InGa₂Al₃P₆(100) in #5, 5.9 Å slab
functional: GGA-PBEsol
computed E_gap: 0.57 eV

WPd₈(110) in #139, 5.8 Å slab
functional: GGA-PBEsol
computed E_gap: 0.00 eV

VNiGe in Pnma, (110) surface, 9.3 Å film
functional: HSE
computed E_gap: 0.00 eV

SrMnRhGe₂, film with its surfaces parallel to the (100) planes, ≈8 Å thick, Mn → Cu substitution at the outermost Mn sites
functional: HSE
computed E_gap: 0.00 eV

tetragonal SrHfO3 in I4/mcm
functional: HSE
computed E_gap: 5.65 eV
experimental value: SrHfO3 (cubic perovskite, Pm-3m): band gap 6.1 eV

Hf₃TiN in #38
functional: r2SCAN-L
computed E_gap: 0.00 eV

SrCaNI in R-3m, (11-20) surface, 9.6 Å film
functional: HSE
computed E_gap: 1.78 eV

CaYPt4Sn2 in P-6m2, (11-20) surface, 11.3 Å film
functional: rev-vdW-DF2
computed E_gap: 0.00 eV

Y₂ScAlO₆ in #14
functional: HSE12
computed E_gap: 6.88 eV

Hf₆Ga₂N in #164
functional: rev-vdW-DF2
computed E_gap: 0.00 eV

AgBS₂(001) in #4, 14.2 Å slab
functional: HSE
computed E_gap: 2.15 eV

AlAs (aluminium arsenide), (110) surface plane, 8.0 Å slab
functional: PBE0@PBE
computed E_gap: 2.49 eV
experimental value: bulk AlAs (cubic, F-43m): band gap 2.16 eV (indirect)

TaAsO₅, film with its surfaces parallel to the (100) planes, thickness t ≈ 10 Å (ordered-cell indices), Se substitution at the outermost O sites
functional: sX-LDA
computed E_gap: 1.24 eV

InGeTe2 in R-3m
functional: DFT-LDA
computed E_gap: 0.00 eV

α-ruthenium tetraphosphide(010) in #14, 11.6 Å slab
functional: HSEsol
computed E_gap: 0.94 eV
experimental value: bulk RuP4 (r, CdP4 type, P21/c): band gap 0.38 eV (powder, 300 to 500 K, thermal gap, twice the resistivity activation energy, resistivity vs temperature)

TiHf₂S₆ in #162
functional: rev-vdW-DF2
computed E_gap: 0.44 eV